DFT results

Formula	System	Theory	Remark	Result
a 5-atom Sb cluster on Ru(0001), with a quarter layer of O in hcp hollows (2×2)	lowest heaped or upright form	r²SCAN+rVV10	the slab's magnetism may be an artefact	shortest Sb-Sb internuclear distance in the cluster 2.72 angstrom; nearest-neighbour distance to surface Ru 2.61 angstrom; Σq_Bader over the cluster atoms 0.89 e; Σm_Hirshfeld over the cluster atoms (spin only) 0.0 Bohr magnetons; binding energy of the cluster to the surface, relative to the free cluster in the same frozen geometry (positive if bound) 11.06 eV
2-atom Sb cluster on θ-TaN(0001) with a full layer of NH in the sites of the next N	most favorable lying-down configuration	PBEsol	an idealized termination	shortest Sb-Sb internuclear distance in the cluster 2.51 angstrom; nearest-neighbour distance to surface H 2.67 angstrom; Σq_Bader over the cluster atoms -0.14 e; Σm_Hirshfeld over the cluster atoms (spin only) 0.0 Bohr magnetons; binding energy of the cluster to the surface, relative to the free cluster in the same frozen geometry (positive if bound) 0.33 eV